A recoiling Ga atom in InGaAs2 (CuAu-ordered zinc blende structure, bonded to 4 As, 144-atom cell at 0 K, kicked along [0.79 -1 -0.08], 30° from pointing at a bonded neighbour, on a line that passes 0.6 Å from the Ga atom 4.1 Å ahead, one trajectory after a recoil of 13.1 eV) was studied in r²SCAN (remark: not checked against measurements), where its stored energy E_stored of the displacement damage after structural relaxation equals 4.66 eV.